DFT results

At the DFT (PBE) level, CoNaPO4 (Aem2, no. 39) shows a calculated density of 2.95 g/cm³, an energy relative to competing phases of 19 meV atom⁻¹ and a cohesive energy of 4.97 eV atom⁻¹. According to DFT (r2SCAN), CoCr2H5 (I4mm, no. 107) has a largest atom-resolved magnetic moment of 3.05 μB, a magnetisation μ_0M of 1.62 T, an absolute value of the spin polarization at E_F of 100 % and an energy of the lowest non-ferromagnetic order relative to the ferromagnetic state of 62 meV per magnetic atom.